Computed values

We ran WC on tetragonal Mo2N (No. 136) and found that its electronic density of states near the Fermi level (within about 0.2 eV) is 0.724 states/eV per atom.
We ran PBEsol on antifluorite Mg2Sn (Fm-3m) (+3% biaxial strain in the (001) plane, other dimensions held) and found that its electronic density of states near the Fermi level (within about 0.2 eV) is 0.103 states/eV per atom, its strain-induced change in total energy is 13.82 meV/atom and its average of the two in-plane principal stresses (tension taken as positive) is 2.673 GPa.
When hexagonal Al3Ir (No. 194) (-1.5% isotropic strain within the (0001) plane) is calculated with RPBE, the electronic density of states near the Fermi level (within about 0.2 eV) is 0.236 states/eV per atom, the strain-induced change in total energy is 9.306 meV/atom and the average of the two in-plane principal stresses (tension taken as positive) is -6.460 GPa.
When cubic MoV2 (No. 227) (lattice parameters set to TaV2 values) is calculated with PBEsol, the electronic density of states near the Fermi level (within about 0.2 eV) is 0.637 states/eV per atom, the isotropically averaged Drude plasma energy is 4.207 eV and the orientationally averaged ρλ figure of merit is 12.37 10⁻¹⁶ Ω m².
When B2 InSb is calculated with PBEsol, the electronic density of states near the Fermi level (within about 0.2 eV) is 0.582 states/eV per atom and the average band velocity magnitude at E_F is 11.27 10⁵ m/s.
We ran SCAN on tetragonal C4Ta2TiV (No. 123) and found that its electronic density of states near the Fermi level (within about 0.2 eV) is 0.391 states/eV per atom.
When CInTi2 MAX phase (at 7.5 GPa) is calculated with PBE+SOC, the electronic density of states near the Fermi level (within about 0.2 eV) is 0.301 states/eV per atom.
When AuIn2 (Fm-3m) (at 4 GPa) is calculated with optB88-vdW, the electronic density of states near the Fermi level (within about 0.2 eV) is 0.341 states/eV per atom and the average band velocity magnitude at E_F is 11.76 10⁵ m/s.
When cubic LiPb2Sn (No. 225) is calculated with rev-vdW-DF2, the electronic density of states near the Fermi level (within about 0.2 eV) is 0.632 states/eV per atom and the average band velocity magnitude at E_F is 7.483 10⁵ m/s.
When tetragonal Sb2Ti (No. 140) (+1.5% biaxial strain parallel to (001), zero out-of-plane strain) is calculated with PBEsol (remark: doubtful), the electronic density of states near the Fermi level (within about 0.2 eV) is 0.292 states/eV per atom.
We ran PBE on Nb3Au (Pm-3n) and found that its electronic density of states near the Fermi level (within about 0.2 eV) is 1.471 states/eV per atom.
When L12 Pt3Sc (+4.5% strain along [001], no Poisson relaxation) is calculated with RPBE, the electronic density of states near the Fermi level (within about 0.2 eV) is 0.710 states/eV per atom and the average band velocity magnitude at E_F is 3.728 10⁵ m/s.